β-phase Si₃N₄ (0001) surface functionalized with NH₂ at 6.0 groups/nm² and NH at 6.0 groups/nm², etch step (*N)2SnF2 + HF(g) → (*N)SnF3···*NH (HF adding across the Sn-N back bond; once the site has reacted with 1 HF; Sn in place of the reacting Si atom; the site also has a dative bond to *NH2), A_cell = 1.50 nm²
functional: r2SCAN+rVV10
barrier ZPE correction (referenced to the adsorbed initial state): -0.03 eV
change in zero-point energy from the separated reactants to the transition state: 0.01 eV
zero-point contribution to the adsorption energy of the reactant: 0.04 eV
ZPE correction to the reaction energy (separated reactants → product): 0.13 eV

amorphous Ga-Zn oxide (Ga:Zn = 2:1), Ga atom (bonded to 4 O; 2.94 Å from the defect) at interstitial H (charge -1; as a hydroxyl; nearest metals Ga at 2.4 Å, Zn at 2.5 Å, Zn at 2.6 Å, Zn at 2.6 Å and Ga at 2.7 Å)
functional: LAK on r2SCAN geometries
remark: such values missed their lab check; a learned potential made the glass; metals trap two of the electrons; includes a lasting rearrangement of the glass
⁷¹Ga QCC (C_Q): 15.3 MHz

GeSe₂ in non-crystalline form, reaction Se-Se + H2S → Se-SH + H-Se of one molecule with one Se-Se bond, typical homopolar bond of 2.35 Å, target Se with 1 Se and 1 Ge neighbours, departing Se with 1 Se and 1 Ge neighbours, making 94° with the bond
functional: r2SCAN+rVV10
remark: a learned potential made the glass
ZPE correction to the energy of the unreacted molecule next to the bond (relative to the free gas and bare glass): 0.04 eV
ΔZPE of reaction (vs. free molecule + bare glass): 0.05 eV

a free-standing (111) film of 10 cation layers cut from polar orthorhombic (Pca21) Hf0.5Zr0.5O2, polar axis c, Hf and Zr in alternate planes, with 4 H2O taken up on each face and 1 × (H⁺ taken off on the positive face and H⁺ added on the negative face) per 45 Å² cell
functional: r2SCAN+rVV10
remark: not checked against measurements; some molecules are loosely bound and turn easily; sensitive to the arrangement of H; the k-mesh can miss a band edge
ionization potential of the positively poled surface: 5.74 eV
IP (P⁻ surface): 4.89 eV
depth of the conduction band minimum below the vacuum level of the positive polar face: 1.54 eV
electron affinity (negative polarization face): 0.69 eV
computed E_gap (counting any surface states): 4.2 eV

non-crystalline In–Ga–Zn oxide with [In]:[Ga]:[Zn] = 5:1:3, O atom (bonded to 1 In, 1 Ga and 2 Zn; 3.21 Å from the defect) at an O vacancy holding one H (charge +1; as H on metal; the missing O was bonded to 2 In and 2 Zn; nearest metals Zn at 1.9 Å, Zn at 2.0 Å, In at 2.2 Å, In at 2.4 Å and Ga at 3.3 Å)
functional: HSE06 on r2SCAN geometries
remark: such values missed their lab check; a learned potential made the glass
C_Q (e²qQ/h) of ¹⁷O: -1.93 MHz

HfO₂:Be (3.12 cat%) in the monoclinic P21/c phase with compensating V_O on 1.56% of sites, coherent with the (111) plane of the polar phase at -2% biaxial strain, in its own most stable orientation, one SQS supercell (Hf₃₁BeO₆₃)
functional: r2SCAN+rVV10
remark: the monoclinic phase is strongly distorted
mean BEC of Be: 1.99 e
mean BEC of Hf: 5.14 e
mean BEC of O: -2.56 e

one Mn adatom on strained Ru(0001) (εxx = εyy = +3%)
functional: r2SCAN+rVV10
energy in the hcp hollow less that in the fcc hollow: -0.196 eV

zinc blende gallium(III) phosphide (F4̄3m), niobium replacing gallium (Nb_{Ga})
functional: HSE06
nearest-neighbour distance dNN of Nb (neighbour: P), charge +1: 2.41 angstrom
off-center distance of the Nb dopant, charge state +1: 0.11 angstrom
nearest-neighbour distance dNN of Nb (neighbour: P), charge 0: 2.42 angstrom
off-center distance of the Nb dopant, charge state 0: 0.07 angstrom
nearest-neighbour distance dNN of Nb (neighbour: P), charge -1: 2.42 angstrom
off-center distance of the Nb dopant, charge state -1: 0.11 angstrom

amorphous In-Ga oxide (In:Ga = 1:5), O atom (bonded to 2 In and 2 Ga; 3.36 Å from the defect) at an O vacancy holding one H (charge +1; as H on metal; the missing O was bonded to 1 In and 2 Ga; nearest metals Ga at 1.7 Å, In at 2.1 Å, Ga at 2.3 Å, Ga at 3.2 Å and Ga at 3.4 Å)
functional: HSE06 on r2SCAN geometries
remark: such values missed their lab check; a learned potential made the glass
C_Q (e²qQ/h) of ¹⁷O: 2.81 MHz

a shorted capacitor of polar (Pca21) ZrO2 (001) between Ti-ended TiN(111) electrodes, 8 cation planes thick, rock-salt TiN strained to fit the film, abrupt single-domain model, polarization counted from cubic fluorite, with 1 O added for each outermost cation at its top interface, at the top electrode
functional: PBEsol on r2SCAN+rVV10 geometries
remark: the same calculation in r2SCAN+rVV10 missed its lab check; includes any change in the interface's bonding
n-type SBH difference between polarization states (away from minus toward the electrode): 0.11 eV

(100) surface of TiN, bare before 1.4 N per nm² were replaced by O, recoil ejection of Ti from the surface, θ = 0° kick along the outward normal to Ti, 8.854 eV, anchored by 4 Ti-N and 1 Ti-O bonds, 0.20 Å below the highest atom, 0.71 nm² cell, 0 K, single trajectory
functional: r2SCAN molecular dynamics
restoring force on Ti at 106.56 fs: 0.55 eV/Å
restoring force on Ti at 137.43 fs: 0.31 eV/Å

intermediate in the aqueous cleavage of the Si-C bond of Si(OH)2-CH2 in the ring Si(OH)2CH2(SiH2CH2)2 (a cluster model of SiC or SiCO) by HF, 3 further explicit waters, etchant at 1 mol/L, associative path; at this point: adduct
functional: B3LYP-D4/C-PCM
Si(central)–C(leaving) bond length: 1.890 angstrom
d(Si–F) of the new bond: 1.793 angstrom
angle subtended at the central atom by the added group and the leaving group: 91 °

orthorhombic (Pca2_1) HfO₂(001) ferroelectric capacitor with Ir(110) electrodes at zero bias, 8 cation planes thick, fcc Ir strained to fit the film, abrupt single-domain model, polarization counted from cubic fluorite, polarized from bottom to top, with one O moved from the film's outermost layer into the electrode at the top interface, one per 79 Å², neutral cell
functional: RPBE on r2SCAN+rVV10 geometries
remark: the same calculation in r2SCAN+rVV10 missed its lab check; an electrode reconstructed; the defect may be spread over several sites
film-to-electrode O transfer energy ΔE: 4.11 eV

Si-for-C substitution in the near-interface region of the SiO₂/4H-SiC(112̄0) stack, interface 1, 0.5 Å deep in SiC (4H polytype), site with Si coordination number 4
functional: HISS
remark: one site in one model; a metastable level in HSE06; includes a wider rearrangement of the stack; involves a charge that breaks a bond of the interface's own; the same calculation in HSE06 missed its lab check
thermodynamic charge-state transition energy (+2/+1) measured from the valence band top of 4H-SiC: 1.37 eV
thermodynamic charge-state transition energy (+1/0) measured from the valence band top of 4H-SiC: 0.78 eV
thermodynamic charge-state transition energy (-1/-2) measured from the valence band top of 4H-SiC: 3.30 eV

O2 adsorbed on fluorinated bixbyite In2O3(111), with 10.1 F per nm², coverage 0.56 per nm², intact
functional: ωB97M-V//r2SCAN+rVV10
remark: not checked against measurements; one of several forms of this termination
ΔE_ads (negative means binding): -0.26 eV

TiAlN₂ (I4₁/amd), rhenium replacing titanium (Re_{Ti}), chemically ordered alloy
functional: r2SCAN
Bader charge on Re: 1.33 e
μ(Re): 0 Bohr magnetons
trace of the relaxation volume tensor: 0.5 Å^3
minimum Re-N distance: 2.12 angstrom